DFT results

Q: What does r2SCAN+rVV10//rev-vdW-DF2 give for the dissociation of adsorbed SiF3CH3 into adsorbed CH3 and SiF3 on the Si-terminated (112) surface of tetragonal MoSi2 (remark: not checked against measurements)?
A: The reaction energy at infinite separation of the adsorbed species is -0.93 eV.

Q: What does r²SCAN give for an O atom (bonded to 1 In and 2 Ga; 2.98 Å from the defect) at interstitial H (charge -1; as H on metal; nearest metals Ga at 1.5 Å, Ga at 2.2 Å, Ga at 2.8 Å, Ga at 3.1 Å and Ga at 3.7 Å) in amorphous InGaO_x (In/Ga = 1/2) (remark: such values missed their lab check; a learned potential made the glass; usually not the lowest form at this charge; includes a lasting rearrangement of the glass)?
A: The nuclear quadrupole coupling constant C_Q of ¹⁷O is 4.04 MHz and the EFG tensor asymmetry is 0.87.

Task: estimate the ωB97M-V/C-PCM//B3LYP-D4 result for acid hydrolysis of the Si–N bond in the SiCN cluster model Si(CH3)3-NHSiH3 by aqueous H3O⁺ (3 further explicit waters, etchant at 1 mol/L, associative path) (remark: this method missed its lab check).
Answer: reactant-complex free energy at 25 °C, referenced to the free reactants 1.3 kJ mol⁻¹, free energy of the Si–O bond-forming transition state TS1 relative to the isolated reactants at 25 °C 31.3 kJ mol⁻¹, Gibbs energy of the addition intermediate at 25 °C measured from the isolated reactants 25.1 kJ mol⁻¹ and relative Gibbs energy of the post-reaction complex (25 °C, separated reactants as zero) -34.6 kJ mol⁻¹

Task: estimate the r2SCAN-D4//ωB97X-D3(BJ) result for the gas-phase oxidative addition RhCp(CO) + CH3CH2I → Rh(C2H5)CpI(CO) (remark: the same calculation in ωB97M-V missed its lab check on transition metals' reaction enthalpies).
Answer: reaction enthalpy ΔH_r (298 K) -210.7 kJ mol⁻¹